binary-encounter-Bethe (BEB) theory on Hartree-Fock orbitals with an ωB97M-V threshold run on gaseous GaF3(C2H4), name: (ethylene)trifluorogallium (remark: not checked against measurements) finished: kiz (Maxwellian, Te = 2 eV) = 3.6e-17 m³/s, kiz (Maxwellian, Te = 3 eV) = 5.1e-16 m³/s, kiz (Maxwellian, Te = 5 eV) = 5.4e-15 m³/s, kiz (Maxwellian, Te = 10 eV) = 4.2e-14 m³/s
binary-encounter-Bethe (BEB) theory on Hartree-Fock orbitals with an ωB97M-V threshold run on gaseous AsH2I, name: iodoarsine (remark: not checked against measurements) finished: kiz (Maxwellian, Te = 2 eV) = 5.5e-16 m³/s, kiz (Maxwellian, Te = 3 eV) = 3.9e-15 m³/s, kiz (Maxwellian, Te = 5 eV) = 2.1e-14 m³/s, kiz (Maxwellian, Te = 10 eV) = 9.2e-14 m³/s